Crystal & Theory & Remark & Result \\
\hline
Au (100)/LaSeF (10-14) stack, coincidence cell 3 & r²SCAN+rVV10 with HSE06 band edges & this method failed a lab check: a barrier's change between two metals on one substrate & n-type SBH 0.783 eV; p-type SBH 1.67 eV \\
TbHg (111)/NaMgAs (001) stack & r²SCAN+rVV10 with HSE06 band edges & this method failed a lab check: a barrier's change between two metals on one substrate; 4f levels left out & n-type SBH 0.0208 eV; p-type SBH 1.73 eV \\
Ir(111) on SiO2(0001) (quartz structure) & r²SCAN+rVV10 with HSE06 band edges & - & n-type SBH 3.43 eV \\
Nb (110)/1L-α-In2Se3 (octahedral In down) & r²SCAN+rVV10 with HSE06 band edges & the sheet didn't stay whole; this method failed a lab check: a barrier's change between two contacts, against spectra & n-type SBH 0.534 eV; p-type SBH 1.00 eV \\